First-principles data

Formula, Space group, Case, Functional, Remark, Result, experimental value
KBaHfTaO6, F-43m, -, DFT (r2SCAN), -, ρ 7.66 g/cm^3; decomposition energy (negative if stable) -12 meV per atom; cohesive energy 6.73 eV atom⁻¹, -
Bi2SeS2, R-3m, "temperature: 900, carriers: holes, doping: 19", phonons at Γ and the response to a field (r²SCAN+rVV10), -, DC dielectric constant specified in the AMSET settings 58.1; effective polar optical phonon energy 26 meV, -
BeS₃, I4̄3m, -, hybrid DFT (HSE06), -, ΔEf -0.45 eV atom⁻¹, -
thallium indium diselenide (TlInSe₂), R3̄m, -, r²SCAN+rVV10, -, "lattice thermal conductivity along the most conductive direction at 300 K (BTE, r2SCAN) 1.16 W/m·K", -
YAG (YAG), -, temperature: 600, DFT (r2SCAN), -, "κL,c(600 K) from DFT (r2SCAN) + phonon BTE 5.05 W/m·K", -
NaLa₂BiSeS, P3̄m1, -, "Meep, on r²SCAN with the gap of HSE06", -, wire-grid polarizer extinction ratio at 248 nm 35.0 dB; WGP transmittance at 248 nm 44 %, -
barium metavanadate (BaV₂O₆), C2, -, r²SCAN+U, -, ρ 3.17 g/cm^3; decomposition energy (negative if stable) 53 meV per atom, -
Os₈Ga₄Sn₃Ge₆, C2/c, temperature: 300, Boltzmann equation in r²SCAN, -, "directionally averaged lattice contribution to the thermal conductivity at 300 K (DFT, r2SCAN) 0.87 W/m·K; lowest principal lattice thermal conductivity at 300 K from the phonon Boltzmann equation with r2SCAN force constants 0.82 W/m·K; κph anisotropy ratio (max/min, 300 K, r2SCAN-BTE) 1.15; mean phonon Γ/ω (r2SCAN, 300 K) 5.0 %; ratio of coherence conductivity κc to total lattice thermal conductivity κL at 300 K (BTE with the r2SCAN functional) 53.05 %", -
MoTc₆Ni, P6̄m2, -, DFT (r2SCAN), -, cell volume per atom 14.0 Å³ per atom, -
Ra2AuP, Fm-3m, -, DFT (r2SCAN), -, cell volume per atom 33.1 Å³ per atom, -
Pd₅Ag₃Au₄, P4̄m2, -, DFT (r2SCAN), -, cell volume per atom 16.3 Å³ per atom, -
Na₂BaO, P4/nmm, spin-orbit: if heavy, DFT (r2SCAN), -, "line resistivity at 8 nm linewidth and 300 K (square cross-section, r2SCAN with any spin-orbit coupling correction) 19.3 μΩ·cm", -
ScIr3B, P-6m2, -, "Meep, on r²SCAN", -, wire-grid polarizer extinction ratio at 365 nm 29.4 dB; WGP transmittance at 365 nm 66 %, -
Fe8Sn, R-3, (22-43) surface, DFT (r2SCAN), -, specific surface energy 2.04 J/m², -
Al4Si3O12, I-43d, -, hybrid DFT (HSE06), -, cell volume per atom 22.1 Å³ per atom, -
Os₂Ir₃, R3̄m, -, DFT (r2SCAN), -, magnetic moment 0.00 μB/atom, -
K₃InP₂, Ibam, "bands: hse06, direction: fastest, kelvin: 300, field: 100, length: 50", ensemble Monte Carlo (on r²SCAN's valleys corrected by HSE06), -, mean electron velocity over the first 50 nm of travel (E = 100 kV/cm) 1.79 10⁷ cm/s; Monte Carlo electron mobility along the field 230 cm²/Vs, -
VGaSi, Cmcm, -, r²SCAN+D4, -, bulk modulus 159 GPa, -
BiSbPo, P3m1, -, r²SCAN+rVV10, -, magnetic moment 0.00 μB/atom, -
AgGaSi₂P₄ (211) surface, I4̄, -, r²SCAN+rVV10, may be polar, specific surface energy 1.11 J/m², -
CaBeSi (101̄0) surface, P6₃/mmc, -, DFT (r2SCAN), -, specific surface energy 1.11 J/m², -
brookite titanium dioxide, Pbca, -, DFT (r2SCAN), -, ρ 4.12 g/cm^3; decomposition energy (negative if stable) -146 meV per atom; cohesive energy 6.78 eV atom⁻¹, "density = 4.17 g/cm³ (brookite, given as relative density); TiO2 (phase not stated): cohesive energy = 6.45 eV per atom (heats of formation)"
beryllium hydride (BeH₂), P4̄m2, -, DFT (r2SCAN), -, ΔEf 0.00 eV atom⁻¹, BeH2 (phase not stated): formation enthalpy = -4.6 kcal/mol (298.15 K)
Tl₂MnTeO₆, P3̄1c, -, DFT (r2SCAN), -, calculated minimum vertical gap between the valence and conduction bands 1.73 eV; calculated band gap in the presence of spin-orbit coupling 1.67 eV, -
Rb₅Na₂Er₃(IO₃)F₁₅, P3m1, -, r²SCAN+rVV10, -, ρ 4.83 g/cm^3; decomposition energy (negative if stable) 57 meV per atom, -
beryllium silicate (Be₂SiO₄), I4̄, -, DFT (r2SCAN), -, "absolute ratio of negative- to positive-Grüneisen mode contributions to thermal expansion at 300 K, calculated with r²SCAN 1 %; direction-averaged CLTE at 300 K (full QHA with r2SCAN) 4.2 ppm/K", "Be2SiO4 (phenacite, R-3): linear thermal expansion coefficient = 6.4 10⁻⁶/K"
MoReB₄ (213̄0) surface, P6̄m2, -, DFT (r2SCAN), -, specific surface energy 3.47 J/m², -
IrGeAs, Pmn2₁, -, r²SCAN+rVV10, -, bulk modulus 173 GPa, -
Rb₃LiCl₄, R3̄c, -, r²SCAN+rVV10, -, bulk modulus 19 GPa, -
MgTiVO₄, P4₁22, -, r²SCAN+U, -, bulk modulus 166 GPa, -
Mg₂B₂N, R3̄m, -, DFT (r2SCAN), -, cell volume per atom 10.1 Å³ per atom, -
Cr₃MnB₈, Pm, -, DFT (r2SCAN), -, magnetic moment 0.00 μB/atom, -